First-principles data

Calculations on Ru1 Si2 W1 [No. 225] with GGA-PBE yield a calculated bandgap of 0.00 eV. Calculations on Ge1 O2 [No. 141] with r²SCAN yield a calculated bandgap of 2.99 eV. Experiment gives Ge1 O2 (rutile, P42/mnm) a band gap of 4.68 eV. Calculations on zinc-blende Si0.5Ge0.5 with GGA-PBEsol yield a calculated bandgap of 0.47 eV. Measurements on Si0.5Ge0.5 (alloy, amorphous) find an optical gap of 1.45 eV (film, hydrogenated a-Si,Ge:H, about 50 at.% Ge, glow discharge, Tauc plot). Calculations on NaZnN [F-43m] with r²SCAN+rVV10 yield a calculated bandgap of 0.00 eV.